DFT results

Compound & Space group & System & Functional & Remark & Result \\
\hline
B–N bond scission of BN* to B* + N* over the Si termination of TaSi₂(101̄2) & - & - & harmonic transition-state theory on RPBE//rev-vdW-DF2 & the surface itself rearranges & log10 of the backward rate constant in site⁻¹ s⁻¹ at 300 °C and unit coverages 4.3 \\
pristine surface of amorphous InGaZnO₄ & - & surface Ga atom (bonded to 3 O, and to N of the adsorbate; 1.8 Å below the adsorbate-free surface's top heavy atom) beside reacted Ta(NMe2)5 (split into C8H24N4Ta (on Ga and O) and C2H6N (on Ga)), coverage 0.86 × 10¹⁴ cm⁻² & r2SCAN on r2SCAN+rVV10 geometries & one small patch, and a learned potential made the glass; other products may be lower & Ga Bader charge (ground state) 1.84 e; Bader charge on Ga in the core-hole state, including the charge of the hole 2.21 e \\
ferroelectric Pca2_1 ZrO₂(001) film sandwiched between O-terminated RuO₂(100) electrodes under short-circuit conditions & - & 8 cation planes thick, rutile RuO2 strained to fit the film, abrupt single-domain model, polarization counted from cubic fluorite, polarity named as it started, at the interface that the polarization points away from & r2SCAN+rVV10 & not checked against measurements; the film's middle turned into the tetragonal phase; an electrode reconstructed; the film reconstructed here & number of contacts per unit area between film O and electrode Ru atoms 7.5 per nm²; minimum distance between O in the film and Ru in the electrode 1.93 Å; mean interfacial bond length between film O and electrode Ru 1.98 Å; number of contacts per unit area between film Zr and electrode O atoms 8.8 per nm²; minimum distance between Zr in the film and O in the electrode 2.08 Å; mean interfacial bond length between film Zr and electrode O 2.19 Å \\
gallium & Cmcm & - & DFT-r2SCAN & not checked against measurements; the lattice has imaginary phonons at 295 K in one or more functionals & ρλ along the a axis at constant λ 8.35 ×10⁻¹⁶ Ω m²; ρ₀λ product along b (constant mean free path approximation) 8.21 ×10⁻¹⁶ Ω m²; (ρ₀λ)_c, constant mean free path 5.67 ×10⁻¹⁶ Ω m²; (ρ₀λ)_avg, average over transport directions, constant mean free path 7.18 ×10⁻¹⁶ Ω m² \\
gas-phase addition pathway from MoOF₄ + H₂ to MoH(OH)F₄ & - & - & transition-state theory with Eckart tunneling on PW6B95-D3(BJ)//ωB97X-D3(BJ) & not checked against measurements; may be far slower at low pressure & log10 rate constant (cm3 molecule-1 s-1, 100 °C, high-P limit) -42.8; log10 rate constant (cm3 molecule-1 s-1, 200 °C, high-P limit) -36.4; log10 rate constant (cm3 molecule-1 s-1, 300 °C, high-P limit) -32.1; log10 rate constant (cm3 molecule-1 s-1, 400 °C, high-P limit) -29.1 \\
reaction AlH2(Me-amd)* → AlH(Me-amd)* + H* on Al/Co-terminated CoAl(110) & - & Me-amd: N,N'-dimethylacetamidinate & r2SCAN+rVV10//rev-vdW-DF2 & the same calculation in rev-vdW-DF2 missed its lab check; the slab's lower magnetic state isn't used & barrier height from the adsorbed reactant to the transition state 0.04 eV; Ea,app (from the gas-phase reactant) -4.21 eV \\
gas-phase EI fragmentation pathway CoCl(CO) + e⁻ → Co(CO) + Cl⁺ + 2e⁻ & - & - & r2SCAN-D4//ωB97X-D3(BJ) & not checked against measurements & thermodynamic energy threshold E_thr at 0 K 17.72 eV \\
insertion reaction SiH₂Cl₂ + SiH₂ → SiH₂ClSiH₂Cl in the gas phase & - & - & ωB97X-D3(BJ) & - & reacting Si-Cl bond length in reactant 1 2.04 Å; Mayer bond order of the first reactant's reacting silicon–chlorine bond 1.18; Hirshfeld partial charge on the Si atom of the first reactant 0.35 e \\
amorphous Al2O3 with 7.2 OH per nm² & - & ethanethiol adsorbed, 1.11 nm² cell & optB88-vdW//r2SCAN+rVV10 & not checked against measurements; one patch of a glass that a learned potential made; the slab has a lower form & non-dissociative adsorption energy (negative if bound) -0.90 eV \\
electron-attachment-induced fragmentation of vapor-phase BiCl₂ into BiCl⁻ and neutral Cl & - & - & CCSD(T)//ωB97X-D3(BJ) & not checked against measurements & thermodynamic energy threshold E_thr at 0 K 0.99 eV \\
diamond cubic Si & Fd-3m & Sn on Si's site next to interstitial C, charge -1, spin 1/2, about Cs symmetry, nucleus: Sn with 4 Si at 2.55 to 2.63 Å, part of the defect, 3.24 Å from the atom with the most spin & DFT-HSE06 & probably depends on the cell's size; the isotropic part lacks core polarization & isotropic component of the tin-119 hyperfine tensor -527 MHz; axial component b of the tin-119 hyperfine tensor (A∥ = A_iso + 2b) 24.3 MHz \\
Al₀.₇₅Sc₀.₂₅N:Y (8.33 cat%), layered hexagonal structure with the layers fixed flat & - & Al₃₂Sc₁₂Y₄N₄₈ SQS supercell, one configuration, coherent with wurtzite (0001) at +2% biaxial strain & DFT-PBEsol & not checked against measurements & unit-cell parameter a 3.356 Å; c 4.447 Å \\
interfacial W in the Ir(111)/Ti-TiN(111) coincidence interface (Ti-terminated TiN) & - & substitution at the most open Ir site, coverage one solute per 1.02 nm², 16 and 13 surface cells matched, relative rotation 13.9°, TiN strained 0.8% and 0.8% & DFT-r2SCAN & not checked against measurements; an idealized interface, with no sites tried inside the TiN & impurity segregation energy with respect to the substitutional position in bulk Ir (negative = attractive) 1.34 eV \\
amorphous SiO₂ bearing 4.1 OH groups per square nanometer & - & surface O atom (bonded to Si; accepting an H bond from N, accepting an H bond from O; 0.4 Å below the adsorbate-free surface's top heavy atom) beside reacted trimethyl(pyrrolidino)silane (turned into C7H18NSi (with H from the slab, with no bond to the surface)), coverage 0.69 × 10¹⁴ cm⁻² & PBEsol ΔSCF on r2SCAN+rVV10 geometries & its lab check passed, but had no case like this; one small patch, and a learned potential made the glass; the surface is metastable, as it has a lower form; other products may be lower & oxygen 1s ionisation energy referred to the adsorbate-free surface's vacuum level after calibration against a single measured line 535.88 eV; O 1s binding energy shift relative to the substrate peak -2.28 eV \\
bare Mo(110) & - & ordered monolayer of the phosphonic acid C6H7O3P (R-PO(OH)2 → RPO3* + H2, R = phenyl) & rev-vdW-DF2 & this kind of calculation missed its lab check & grafting density σ with minimum energy per molecule (σ = 3.58, 4.09 or 4.77) 3.58 molecules/nm² \\
interstitial hydrogen near the Si(001)/SiO₂ interface (model 2) & - & on the a-SiO₂ side, 5.3 Å from interface 1, bonds: 1 O at charge +1, 1 Si at charge -1 & HISS & one site in one model; one charge is only metastable; the same calculation in HSE06 missed its lab check & +1/0 trap level above the silicon valence band edge 1.55 eV \\